DFT results

Crystal, Space group, Case, Method, Remark, Result, observed
Cu3Sc3SiSe8, "P-4, No. 81", -1.2% (001) biaxial strain, PET-OMAD-S (machine-learned potential), -, total energy per atom referenced to zero strain 0.540 meV atom⁻¹; average in-plane stress (tensile positive) -0.281 GPa, -
Ca6AgAuIn4, "I4/mmm, No. 139", -, PBEsol, without LO-TO splitting, highest phonon wavenumber at q = 0 (without LO–TO splitting) 197 cm⁻¹, -
3R-tungsten disulfide, "R3m, No. 160", +3% [1-100]/[11-20] shear strain, r²SCAN+D3(BJ), -, calculated bandgap 1.15 eV, "unstrained WS2 (3R, R3m): optical gap = 2.07 eV"
MgVRh2, P4/mmm, -, PBEsol, -, ρ_calc 8.279 g/cm³; average nearest-neighbor distance 2.604 angstrom; unit-cell edge length a 2.891 angstrom; length of lattice vector c 6.746 angstrom; mean V-site bond distance (CN = 12) 2.667 angstrom, -
alpha-titanium, "P6_3/mmc, No. 194", +2% uniaxial strain parallel to [0001], spline MEAM (force field), -, total energy per atom referenced to zero strain 3.063 meV atom⁻¹; axial stress under uniaxial loading (tensile positive) 2.778 GPa, -
Lu2SbTe, "P4/mmm, No. 123", -, r2SCAN, -, ΔH_f -1.29 eV/atom, -
BaCaPt2O6, "Amm2, No. 38", -, SevenNet-l3i5 (machine-learned potential), -, polycrystalline transverse sound velocity 2.486 km s⁻¹; Debye temperature from elastic constants 351.9 K, -
InAl2PAs2, Imm2, at 2 GPa, MS1, -, V/N 23.4 A^3/atom, -
Co2TaSi2, "Fmmm, No. 69", -, PBEsol, -, density of states N(E) averaged over approximately E_F ± 0.4 eV 0.553 states/eV per atom; highest Γ-point phonon frequency of the simulation cell 577.5 cm⁻¹, -
KRhSe2, "R3m, No. 160", -, PET-OMAD-S (machine-learned potential), without LO-TO splitting, highest phonon wavenumber at q = 0 (without LO–TO splitting) 233 cm⁻¹, -
Al3GaS3Se3, R3, -, SevenNet-l3i5 (machine-learned potential), -, minimum optical phonon frequency ω_min at the Γ point (imaginary modes negative) 91.05 cm⁻¹, -
Li2CdGeSe2Te2, "C2, No. 5", -, r2SCAN, -, calculated bandgap 1.50 eV, -
BaRuAs, "P4/nmm, No. 129", +1% (001) biaxial strain, HSE06, -, calculated bandgap 0.00 eV, -
Ca6Ni2PdIn3, "Cmmm, No. 65", -, LDA, doubtful: it includes the strain energy of another functional's geometry, Ca2PdIn–Ca2NiIn mixing energy (P4/mmm endmembers as reference) 2.491 meV atom⁻¹, -
LiLa2AuO2Se2, "P-4m2, No. 115", -, HSE06, -, calculated bandgap 2.17 eV, -
Sc3CoAl3Si2, "P-62m, No. 189", -, HSE12s, -, V/N 16.3 A^3/atom, -
CsLaTi2O6, "C2/m, No. 12", -, SCAN, doubtful, average electron effective mass 2.25 m₀, -
GaS, Pnnm, +2% uniaxial strain along [100], r²SCAN+D4, without LO-TO splitting, highest phonon wavenumber at q = 0 (without LO–TO splitting) 404 cm⁻¹, "unstrained GaS (β, P63/mmc): highest zone-centre phonon = 360.6 cm⁻¹ (single crystal, 298 K, A1g, highest Raman-active mode, Raman scattering)"
Ag2PtCuAl2, "C2, No. 5", at the lattice parameters of Ir2PtCuAl2, SOGGA11, -, density of states N(E) averaged over approximately E_F ± 0.2 eV 0.270 states/eV per atom, -
MgRh2In, "P4/mmm, No. 123", -, HSE06, -, minimum optical phonon frequency ω_min at the Γ point (imaginary modes negative) 104.9 cm⁻¹, -
V3Cu4, "P6/mmm, No. 191", -, HISS, -, calculated bandgap 0.00 eV, -
InAlGa2P3As, "Pm, No. 6", -, r²SCAN-L, -, V/N 22.3 A^3/atom, -
ZnPb3S3Se, "R3m, No. 160", -, HISS, doubtful: it relaxed to a cell whose proportions differ from the given one's by over 8%, calculated bandgap 1.02 eV, -
cobalt digermanide (CoGe2), "Fm-3m, No. 225", -, HSE06, without LO-TO splitting, highest phonon wavenumber at q = 0 (without LO–TO splitting) 234 cm⁻¹, -
AcLuTe3, "Cmcm, No. 63", -, r²SCAN+D3(BJ)-ATM, -, ΔH_f -1.77 eV/atom, -
SrIn2H2, "P-3m1, No. 164", -, HSE06, -, ΔH_f -0.32 eV/atom, -
RuZn2Pd, "Cmmm, No. 65", -, HSE06, -, calculated bandgap 0.00 eV, -
TiHfCu2Ge4, "P4mm, No. 99", -, HSE06, -, calculated bandgap 0.00 eV, -
La2NiCuGe2, "P-6m2, No. 187", -, HISS+SOC, -, V/N 21.7 A^3/atom, -
cesium hexachloroantimonate (CsSbCl6), "R-3, No. 148", "under biaxial strain of +2.4% in the (0001) plane, other dimensions fixed", r2SCAN, -, average nearest-neighbor distance 2.556 angstrom; min. Cl–1NN distance 2.397 angstrom; longest Cl–X distance (X = first-shell neighbor) 2.397 angstrom, -
ordered Cd0.5Hg0.5S, "C2, No. 5", -1.2% (010) biaxial strain, HSE06, -, calculated lowest direct band-gap energy E_dir 1.760 eV, -
Zn2ScPd2, "C2/m, No. 12", -, MACE-MPA-0 (machine-learned potential), -, V/N 16.4 A^3/atom, -